formula	space group	case	method	remark	result
electron-impact ion-pair formation from gas-phase HfF2(OH)2 yielding HfF2(OH)⁺ and OH⁻	-	-	PBE0-D3(BJ)//ωB97X-D3(BJ)	not checked against measurements	thermochemical threshold energy at 0 K 11.44 eV
Si replacing W at the (114)[1-10] STGB in C11b WSi2	-	one antisite atom per 0.82 nm²	DFT-PBEsol	not checked against measurements; the antisite atom relaxes over 1 Å off that site	segregation energy from a substitutional site in bulk WSi2 (negative if bound) (most stable site) -2.66 eV
layered hexagonal AlN (layers constrained to be planar) doped with 18.8% Ca on the cation sublattice and charge-compensated by 6.25% vacancies on the N sublattice	-	zero pressure, one Al39Ca9N45 SQS	r2SCAN+rVV10	not checked against measurements	lattice constant a 3.381 Å; lattice constant c 4.380 Å
Si(100)-(2×1):F with F–Si–Si–F dimers	-	C atom (bonded to 3 H and N; one of 2 alike) of intact adsorbed SiMe3(NMe2), areal coverage of 0.85 per square nanometer	r2SCAN ΔSCF on r2SCAN+rVV10 geometries	its lab check passed, but had no case like this	core-level C 1s binding energy (from the vacuum level of the adsorbate-free surface, calibrated to one measured line) 292.08 eV
amorphous SiO2 with 4.1 Si-CH3 groups/nm²	-	surface O atom (bonded to 2 Si, and to Al of the adsorbate; 2.3 Å below the adsorbate-free surface's top heavy atom) beside intact adsorbed AlMe2(OiPr), areal coverage of 0.69 per square nanometer	PBEsol ΔSCF on r2SCAN+rVV10 geometries	its lab check passed, but had no case like this; one small patch, and a learned potential made the glass	core-level O 1s binding energy (from the vacuum level of the adsorbate-free surface, calibrated to one measured line) 537.27 eV; core-level O 1s binding-energy shift (relative to the substrate's own line) -0.04 eV
antipolar Pbca ZrO2 co-doped with 12.5% La and 6.25% Si on the cation sublattice and charge-compensated by 3.12% vacancies on the O sublattice	-	zero pressure, one Zr26La4Si2O62 SQS	DFT (LDA)	not checked against measurements	shortest edge of the pseudocubic cell 5.045 Å; middle edge of the pseudocubic cell 5.108 Å; longest edge of the pseudocubic cell 5.251 Å
3C-SiC	F-43m	Ir on C's site, charge +1, no free-carrier scattering	r2SCAN + T-matrix and Boltzmann transport	this method missed its lab check on dopants that give free carriers; the defect's scattering is probably a little low	lattice thermal conductivity at 300 K (1e17 defects/cm³) 502 W/(m K); lattice thermal conductivity at 300 K (1e18 defects/cm³) 480 W/(m K); lattice thermal conductivity at 300 K (1e19 defects/cm³) 378 W/(m K); lattice thermal conductivity at 300 K (1e20 defects/cm³) 165 W/(m K)
the gas-phase reaction YCl2(NEt2) → YCl2 + NEt2	-	-	ωB97M-V//PBE0-D3(BJ)	not checked against measurements	bond dissociation enthalpy at 298 K 372.5 kJ/mol; Gibbs energy of reaction at 298 K and 1 bar 320 kJ/mol; Gibbs energy of reaction at 500 K and 1 bar 282 kJ/mol; Gibbs energy of reaction at 700 K and 1 bar 244 kJ/mol
tetragonal PbTiO3	P4mm	P on O's site, on the 1b site with 1 Ti neighbours at a mean 1.76 Å	r2SCAN with HSE06 band edges	this method missed its lab check	lowest stable charge -1 e
β-Si3N4(0001) with 6.0 OH and 6.0 NH per nm²	-	reaction O-H* + butanal → O-(butanal·H)*, 1.50 nm² cell	ωB97M-V//r2SCAN+rVV10	r2SCAN+rVV10 missed its lab check on barriers; an unconfirmed saddle; the slab has a lower form	activation barrier (from the adsorbed state) 0.88 eV; transition-state energy (relative to the separated reactants) 0.08 eV
PtAg3	Pm-3m	(110) single crystal, transport along [001], fully diffuse surface scattering (p = 0)	r2SCAN + a Boltzmann size-effect model	not checked against measurements; its bulk resistivity comes from a calculation that missed its lab check	square-wire resistivity at 295 K (5 nm wide) 25.3 μΩ cm; square-wire resistivity at 295 K (10 nm wide) 13.9 μΩ cm; square-wire resistivity at 295 K (20 nm wide) 8.09 μΩ cm
alpha-Al2O3	R-3c	C-N pair (CO–NO), charge +3, C1 symmetry, local vibrational mode: the 2nd highest of 2, shared by the defect's C and N	HSE06 at r2SCAN's lattice	its lab check passed, but had no case like this; may lie within the host's longitudinal optical band	harmonic wavenumber 961 cm-1
NbSi2	P6_222	vacancies created by randomly removing Si atoms, concentration 18% on the silicon sublattice, 12.2 per 100 sites overall	LDA on PBEsol geometries	many defects may have changed form on relaxing; not fully relaxed	density of states at the Fermi level 0.48 states/(eV atom)
gas-phase reaction YCl2(OH) → YCl2 + OH	-	-	a collision-limit estimate on PBE0-D3(BJ)	not checked against measurements	log10 of an upper bound on the high-pressure rate constant in s⁻¹ (200 °C) -40.4; log10 of an upper bound on the high-pressure rate constant in s⁻¹ (300 °C) -30.3; log10 of an upper bound on the high-pressure rate constant in s⁻¹ (400 °C) -23.2
amorphous In-Ga oxide (In:Ga = 1:2)	-	O atom (bonded to 1 In and 2 Ga; 3.94 Å from the defect) at an O vacancy holding one H (charge -1; as H on metal; the missing O was bonded to 1 In and 3 Ga; nearest metals In at 2.0 Å, Ga at 2.1 Å, Ga at 2.2 Å, Ga at 2.4 Å and Ga at 3.2 Å)	LAK on r2SCAN geometries	such values missed their lab check; a learned potential made the glass; metals trap two of the electrons, and in HSE06 such forms are almost never as stable as charge +1	quadrupole coupling C_Q of ¹⁷O 2.98 MHz
Ca/Si co-doped zinc-blende GaN (8.33% Ca and 8.33% Si, as fractions of cation sites)	-	zero pressure, one Ga40Ca4Si4N48 SQS	HSE06 on r2SCAN+rVV10 geometries	this method missed its lab check	calculated band gap (counting any defect levels) 2.70 eV